Calculated properties

compound & space group & method & result & lab value \\
\hline
orthorhombic LaNbO$_4$ & Pmn2$_1$ & GGA-PBEsol & density 5.360 g/cm³; mean distance to the nearest neighbour 2.019 Å; lattice constant a 3.652 Å; lattice constant b 9.425 Å; lattice constant c 5.324 Å; mean distance from the La site to its 7 nearest neighbours 2.592 Å & LaNbO4 (monoclinic, C2/c): density 5.906 g/cm³ (powder, X-ray density, XRD unit cell) \\
Cs2BaV4O12 & P4/mmm & r²SCAN & density 3.537 g/cm³; mean distance to the nearest neighbour 1.909 Å; lattice constant a 8.107 Å; lattice constant c 5.706 Å; mean distance from the Ba site to its 8 nearest neighbours 2.745 Å & - \\
fluorite-type PtIn$_2$ & - & GGA-PBE & density 10.46 g/cm³; mean distance to the nearest neighbour 2.797 Å; lattice constant a 6.460 Å; mean distance from the In site to its 4 nearest neighbours 2.797 Å & density 10.94 g/cm³ (damiaoite, given as specific gravity), a = 6.35 Å (C1 (fluorite or antifluorite type)) \\
tetragonal Zn$_2$SSe & P-4m2 & GGA-PBEsol & density 4.840 g/cm³; mean distance to the nearest neighbour 2.359 Å; lattice constant a 3.886 Å; lattice constant c 5.493 Å; shortest distance from Zn to another atom 2.338 Å & - \\